First-principles data

- Si$_2$(CN$_2$)N$_2$ (space group Aea2, no. 41): PBE0 net magnetization 0.00 μB/atom
- CoCuBe$_6$ (space group Fm-3m, no. 225): DFT (r2SCAN) net magnetization 0.13 μB/atom
- WB2S4 (space group P3): r²SCAN+rVV10 net magnetization 0.00 μB/atom
- Sc$_2$Ru$_3$Si (space group P6$_3$/mmc, no. 194): DFT (r2SCAN) (remark: the magnetic order is undecided) net magnetization 0.30 μB/atom
- HgZnSe$_2$ (space group I-42d, no. 122): hybrid DFT (HSE06) net magnetization 0.00 μB/atom
- copper indium diselenide (space group P-4m2, no. 115): DFT (r2SCAN) net magnetization 0.00 μB/atom
- TiSn3O8 (space group Cmmm): DFT (r2SCAN) net magnetization 0.00 μB/atom
- CaCu$_4$As$_2$ (space group R-3m, no. 166): DFT (r2SCAN) net magnetization 0.00 μB/atom